At the r2SCAN+rVV10//rev-vdW-DF2 level, dissociation of adsorbed cyclo[C(CHCH₃)CHCHCHCHCH] into cyclo[C(CHCH₂)CHCHCHCHCH]* and H* on Mo(321) (remark: the same calculation in rev-vdW-DF2 missed its lab check) shows an activation barrier from the adsorbed reactant of 0.34 eV. At the HSE06 on r2SCAN geometries level, an H atom (neighbours In at 1.95 Å (which has 5 O), In at 2.14 Å (5 O), In at 2.43 Å (5 O); nearest O at 2.59 and 2.69 Å) at an O vacancy holding one H (charge +1; as H on metal; the missing O was bonded to 4 In; nearest metals In at 2.1 Å, In at 2.3 Å, In at 2.3 Å, In at 2.5 Å and Ga at 3.5 Å) in non-crystalline In–Ga–Zn oxide with [In]:[Ga]:[Zn] = 3:1:2 (remark: such values missed their lab check, which had only other elements; a learned potential made the glass) shows a quadrupole coupling C_Q of ²H of 0.035 MHz and a field-gradient asymmetry η of 0.32. According to PBEsol, Pca21-phase HfO₂ doped with 3.12% Gd and 3.12% Sc (cation-site basis) and containing 1.56% compensating O vacancies (O-site basis) (0 GPa, Hf₃₀GdScO₆₃ quasirandom supercell, single configuration) (remark: not checked against measurements; 4f levels left out) has a calculated band gap (counting any defect levels) of 3.53 eV. At the harmonic transition-state theory on r2SCAN+rVV10//rev-vdW-DF2 level, the reaction Al(N(CH₃)₂)* → Al* + N(CH₃)₂* on Al/Co-terminated CoAl(110) (remark: the same calculation in rev-vdW-DF2 missed its lab check on barriers; the slab's lower magnetic state isn't used) shows a log10 of the forward rate constant in s⁻¹ (200 °C) of -1.3, a log10 of the forward rate constant in s⁻¹ (300 °C) of 0.9, a log10 of the forward rate constant in s⁻¹ (400 °C) of 2.5 and a log10 of the backward rate constant in s⁻¹ (300 °C, per site at unit coverages) of 7.8.